Calculated properties

Zn3BeB6O13 [R3m], (21-31) surface
functional: DFT-PBEsol
surface formation energy: 1.20 J/m2

LaHTe(11-22) [P-6m2]
functional: DFT-r2SCAN
surface formation energy: 0.79 J/m2

CoRhP(331) [F-43m], NM calculation
functional: DFT-r2SCAN
surface formation energy: 2.02 J/m2

Ta2W3Ge2Si8(001) [I4/mmm]
functional: r2SCAN+rVV10
surface formation energy: 1.74 J/m2

K6AlAs2(010) [Ibam]
functional: DFT-r2SCAN
surface formation energy: 0.17 J/m2

CsBaBi(001) [Pnma]
functional: DFT-r2SCAN
surface formation energy: 0.33 J/m2

Co3PtBe4(001) [P4/mmm]
functional: DFT-r2SCAN
surface formation energy: 2.37 J/m2

CsScHf7O16 [P1], (001) surface
functional: DFT-r2SCAN
surface formation energy: 0.88 J/m2

Rb3O [P63/mcm], (10-10) surface
functional: r2SCAN+rVV10
surface formation energy: 0.09 J/m2

Fe2CoRh(103) [P4/mmm]
functional: DFT-r2SCAN
surface formation energy: 2.47 J/m2

NdLuSc2O6(211) [Pmn21]
functional: DFT-r2SCAN
surface formation energy: 1.38 J/m2

MgRu2O8(112) [P1]
functional: r2SCAN+rVV10
remark: perhaps lowered by a distortion
surface formation energy: 0.35 J/m2

Ba6Sn2NH(331) [Fm-3m]
functional: DFT-r2SCAN
remark: perhaps lowered by a distortion
surface formation energy: 0.60 J/m2

LiAl2TaN4(120) [Pmn21]
functional: DFT-r2SCAN
surface formation energy: 1.92 J/m2

Gd2Ni2O7 [Fd-3m], (110) surface
functional: DFT-r2SCAN
surface formation energy: 1.36 J/m2

MgCdI4(01-14) [P-3m1]
functional: r2SCAN+rVV10
surface formation energy: 0.21 J/m2

Ta3Cu(310) [Pm-3n]
functional: DFT-r2SCAN
surface formation energy: 2.66 J/m2

Ag2InAlTe4 [Pmn21], (010) surface
functional: DFT-r2SCAN
surface formation energy: 0.14 J/m2

Cs4Ta2S11 [Pca21], (012) surface
functional: r2SCAN+rVV10
surface formation energy: 0.30 J/m2

Cd5GeAs2S4(201) [P-4m2]
functional: DFT-r2SCAN
surface formation energy: 0.51 J/m2

Nb4Fe5Sb4 [P-43m], (221) surface
functional: DFT-r2SCAN
surface formation energy: 1.71 J/m2

BiGe2O6(10-11) [P-31m]
functional: r2SCAN+rVV10
surface formation energy: 1.07 J/m2

Sr2PbTiO6(010) [P21/c]
functional: DFT-r2SCAN
surface formation energy: 1.03 J/m2

Ni2RhIr2 [Immm], (015) surface
functional: DFT-r2SCAN
surface formation energy: 2.23 J/m2

NaFeS2(001) [Pna21]
functional: DFT-r2SCAN
remark: may be polar
surface formation energy: 0.66 J/m2

FeBe2Si(311) [F-43m]
functional: DFT-r2SCAN
remark: perhaps lowered by a distortion
surface formation energy: 1.16 J/m2

C14 Ta2Ni3Si(11-21)
functional: DFT-r2SCAN
surface formation energy: 2.78 J/m2

Ti2GeO6(310) [Pnnm]
functional: DFT-r2SCAN
surface formation energy: 0.84 J/m2

InGeTaO6 [P42nm], (110) surface
functional: DFT-r2SCAN
surface formation energy: 1.05 J/m2

NiSn(10-10) [P63/mmc], NM calculation
functional: DFT-r2SCAN
surface formation energy: 1.27 J/m2

AuBe2(11-23) [P63/mmc]
functional: DFT-r2SCAN
surface formation energy: 1.56 J/m2

La2Si7C5N4F2(100) [Cmc21]
functional: DFT-r2SCAN
surface formation energy: 0.98 J/m2